Simulation summary

Ag₃Sn (100) on Li₂S (111) / r²SCAN+rVV10 / shortest distance across: 2.80 Å / interface dipole: 1.22 eV
Fm-3m TiN(100) on Pm-3m LaSn3(100) / r²SCAN+rVV10 / work of separation: 1.20 J/m² / shortest distance across: 2.42 Å / contact potential: -0.465 eV
CaO (100)/RbLaO₂ (101̄4) heterojunction / r²SCAN+rVV10 with HSE06 band edges / valence offset (film less substrate): -0.0811 eV / conduction offset (film less substrate): 0.485 eV
LaOCl (001)/Sb₂Se₃ (101) heterojunction / r²SCAN+rVV10 with HSE06 band edges / valence offset (film less substrate): -1.74 eV / conduction offset (film less substrate): 2.53 eV
cubic Sc₃CuO (space group Pm3̄m) / DFT (r2SCAN) / formation energy: -1.4 eV per atom
Zr3P (space group Pnma), (111) surface / DFT (r2SCAN) / surface energy: 2.0 J/m²
Pnma Mg2SiO4(010) on Pmc21 ScAlN2(010) [wurtzite (10-10)], fit 2 / r²SCAN+rVV10 / work of separation: 2.15 J/m² / shortest distance across: 2.08 Å / interface dipole: 0.179 eV
Zn₂PN₃ (100) on CuInSe₂ (101) / r²SCAN+rVV10 / work of separation: 0.653 J/m² / shortest distance across: 1.87 Å / interface dipole: -0.609 eV